Computed values

| compound | case | method | remark | (+2/+1) charge transition level above the VBM of amorphous InGa3Zn2O8 [eV] |
|---|---|---|---|---|
| defect complex of Mg_Ga and H near the interface of amorphous HfO2 on amorphous InGa3Zn2O8 | a-InGa3Zn2O8 side of interface 1, d = 2.9 Å | HSE06 | one site in one model; a metastable level; involves a charge at which the stack's own anions bond to each other; its depth differs with its charge; this method missed its lab check | 1.38 |